DFT results

Formula & Symmetry & System & Theory & Result & experiment \\
\hline
SiO$_{2}$ & No. 19 & - & r²SCAN & calculated energy band gap 6.15 eV & SiO2 (phase not stated): band gap 9.0 eV (indirect) \\
Al4N3P & Pm & +1.5% biaxial strain in the (001) plane, other dimensions held & HSE06@PBE & calculated min. direct gap 1.357 eV & - \\
As$_{3}$SbSe$_{3}$Te$_{3}$ & No. 6 & - & r2SCAN+rVV10 & cell volume per atom 27.4 Å³ per atom & - \\
NbMoCSi & No. 156 & P3m1 ordered phase, 57% dissimilar pairs & r²SCAN & cell volume per atom 13.2 Å³ per atom & - \\
BeGeF4 & Pnma & - & rev-vdW-DF2 & mass density 3.229 g/cm³; mean NN distance 1.619 Å; length of lattice vector a 9.277 Å; b 5.207 Å; length of lattice vector c 6.713 Å; mean Ge-site bond distance (CN = 4) 2.058 Å & - \\
2H-InAs & - & +1% biaxial strain parallel to (0001), zero out-of-plane strain & GGA-PBEsol & E$_{strain}$ 1.880 meV/atom; direction-averaged in-plane stress σ$_{ip}$ (positive for tension) 1.310 GPa & - \\
WZr$_{7}$N$_{8}$ & No. 164 & - & PET-OMat-S (machine-learned potential) & modulus of rigidity (Hill average) 110.8 GPa; E$_{Hill}$ 287.4 GPa; Voigt-Reuss-Hill Poisson ratio ν$_{VRH}$ 0.297; polycrystalline longitudinal elastic wave velocity v$_{l}$ 6.976 km/s; transverse wave speed c$_{T}$ in a polycrystalline solid 3.749 km/s; elastic Debye temperature θ$_{D}$ 539.9 K & - \\
AlTiBi2O6 & Amm2, No. 38 & - & GGA-PBEsol & net spin moment 0.05 μ_B/atom & - \\